Calculated properties

Mn adatom on Rh(110) by RPBE (remark: the same calculation in r2SCAN+rVV10 missed its lab check on metal adatoms) => E<sub>ads</sub> (vs. isolated atom, negative = bound) -3.599 eV
S adatom on Al(110) by DFT (PBEsol) (remark: not checked against measurements) => E<sub>ads</sub> (vs. isolated atom, negative = bound) -5.260 eV
a single Ti adatom on Ir(111) under 3% of biaxial tension by r2SCAN+rVV10 (remark: this method missed its lab check on metal adatoms; the program warned about an electronic state) => E<sub>ads</sub> (vs. isolated atom, negative = bound) -6.789 eV
one Ti atom adsorbed on the Cu(110) slab with an applied equibiaxial tensile strain of 1.5% by RPBE (remark: the same calculation in r2SCAN+rVV10 missed its lab check on metal adatoms; the adatom is metastable, as it's lower once it enters or rearranges the surface) => E<sub>ads</sub> (vs. isolated atom, negative = bound) -3.628 eV